Within r2SCAN meta-GGA, NiAs-type MgSe [#194] (at T = 600 K) is found to have a lattice thermal conductivity of 2.4 W/(m K), an isotopically pure lattice thermal conductivity of 2.4 W/(m K), a lattice thermal conductivity in 100 nm grains of 2.1 W/(m K), a lattice thermal diffusivity of 1.2 mm²/s, an isochoric heat capacity of 1.98 MJ/(m³ K) and a heat capacity weighted anharmonic linewidth percent of frequency of 6.9.
GeTe [#62] (at T = 300 K) was studied in r2SCAN+rVV10, where its lattice thermal conductivity (a) equals 0.93 W/(m K), its lattice thermal conductivity (b) equals 6.2 W/(m K) and its lattice thermal conductivity (c) equals 2.5 W/(m K). In experiments on GeTe (R3m), the thermal conductivity is 8 W/(m K) (300 K) and the thermal conductivity is 7 W/(m K) (300 K).
Sr2PN3 [#64] (at T = 300 K) was studied in r2SCAN meta-GGA, where its lattice thermal conductivity (a) equals 8.8 W/(m K), its lattice thermal conductivity (b) equals 5.2 W/(m K) and its lattice thermal conductivity (c) equals 6.1 W/(m K).
RbEu2F8 [#12] (at T = 300 K) was studied in r2SCAN meta-GGA (remark: metallic, and in good metals electrons carry most of the heat; the lattice part leaves out scattering by electrons, so may be too high), where its lattice thermal conductivity equals 2.1 W/(m K), its isotopically pure lattice thermal conductivity equals 2.1 W/(m K), its lattice thermal conductivity in 100 nm grains equals 1.8 W/(m K), its lattice thermal diffusivity equals 0.85 mm²/s, its isochoric heat capacity equals 2.48 MJ/(m³ K) and its heat capacity weighted anharmonic linewidth percent of frequency equals 3.8.
CaLu2O4 [Fd-3m] (at 300 K) was studied in r2SCAN meta-GGA, where its lattice thermal conductivity equals 15 W/(m K), its isotopically pure lattice thermal conductivity equals 15 W/(m K), its lattice thermal conductivity in 100 nm grains equals 6.3 W/(m K), its lattice thermal diffusivity equals 6.5 mm²/s, its isochoric heat capacity equals 2.27 MJ/(m³ K) and its heat capacity weighted anharmonic linewidth percent of frequency equals 1.7.
Within r2SCAN meta-GGA, Sr2ZnS3 [#62] (at T = 600 K) is found to have a lattice thermal conductivity of 1.1 W/(m K), an isotopically pure lattice thermal conductivity of 1.1 W/(m K), a lattice thermal conductivity in 100 nm grains of 0.97 W/(m K), a lattice thermal diffusivity of 0.64 mm²/s, an isochoric heat capacity of 1.72 MJ/(m³ K) and a heat capacity weighted anharmonic linewidth percent of frequency of 4.7.
ZnGaON [#26] (at T = 300 K) was studied in r2SCAN meta-GGA, where its lattice thermal conductivity equals 38 W/(m K), its isotopically pure lattice thermal conductivity equals 39 W/(m K), its lattice thermal conductivity in 100 nm grains equals 15 W/(m K), its lattice thermal diffusivity equals 14 mm²/s, its isochoric heat capacity equals 2.69 MJ/(m³ K) and its heat capacity weighted anharmonic linewidth percent of frequency equals 1.1.
Mg2FeRuO6 [#146] (at T = 600 K) was studied in r2SCAN+U, where its lattice thermal conductivity (a) equals 5.2 W/(m K), its lattice thermal conductivity (b) equals 5.2 W/(m K) and its lattice thermal conductivity (c) equals 5.2 W/(m K).
CuPtO2 [#53] (at T = 600 K) was studied in r2SCAN meta-GGA, where its lattice thermal conductivity (a) equals 22 W/(m K), its lattice thermal conductivity (b) equals 16 W/(m K) and its lattice thermal conductivity (c) equals 21 W/(m K).
Rb2NaAl3F12 [#11] (at T = 300 K) was studied in r2SCAN meta-GGA, where its lattice thermal conductivity equals 1.5 W/(m K), its isotopically pure lattice thermal conductivity equals 1.5 W/(m K), its lattice thermal conductivity in 100 nm grains equals 1.5 W/(m K), its lattice thermal diffusivity equals 0.62 mm²/s, its isochoric heat capacity equals 2.47 MJ/(m³ K) and its heat capacity weighted anharmonic linewidth percent of frequency equals 4.0.
Within r2SCAN meta-GGA, clinopyroxene CaMgGe2O6 (at T = 300 K) is found to have a lattice thermal conductivity (a) of 3.6 W/(m K), a lattice thermal conductivity (b) of 3.0 W/(m K) and a lattice thermal conductivity (c) of 5.0 W/(m K).
Within r2SCAN+rVV10, Sr2Ca2SbAsO [I4mm] (at 600 K) is found to have a lattice thermal conductivity of 1.8 W/(m K), an isotopically pure lattice thermal conductivity of 1.8 W/(m K), a lattice thermal conductivity in 100 nm grains of 1.5 W/(m K), a lattice thermal diffusivity of 1.2 mm²/s, an isochoric heat capacity of 1.57 MJ/(m³ K) and a heat capacity weighted anharmonic linewidth percent of frequency of 4.5.
Within r2SCAN+rVV10, Ca5MgSe6 [#12] (at T = 600 K) is found to have a lattice thermal conductivity of 3.2 W/(m K), an isotopically pure lattice thermal conductivity of 3.2 W/(m K), a lattice thermal conductivity in 100 nm grains of 2.4 W/(m K), a lattice thermal diffusivity of 1.9 mm²/s, an isochoric heat capacity of 1.64 MJ/(m³ K) and a heat capacity weighted anharmonic linewidth percent of frequency of 5.1.
Ca3Al2As4 [#15] (at T = 600 K) was studied in r2SCAN meta-GGA, where its lattice thermal conductivity equals 1.1 W/(m K), its isotopically pure lattice thermal conductivity equals 1.1 W/(m K), its lattice thermal conductivity in 100 nm grains equals 0.95 W/(m K), its lattice thermal diffusivity equals 0.65 mm²/s, its isochoric heat capacity equals 1.68 MJ/(m³ K) and its heat capacity weighted anharmonic linewidth percent of frequency equals 5.1.
CaTi(BO3)2 [#148] (at T = 300 K) was studied in r2SCAN meta-GGA, where its lattice thermal conductivity (a) equals 10 W/(m K), its lattice thermal conductivity (b) equals 10 W/(m K) and its lattice thermal conductivity (c) equals 6.2 W/(m K).
Within r2SCAN meta-GGA, GeSi [#12] (at T = 600 K) is found to have a lattice thermal conductivity (a) of 16 W/(m K), a lattice thermal conductivity (b) of 27 W/(m K) and a lattice thermal conductivity (c) of 19 W/(m K).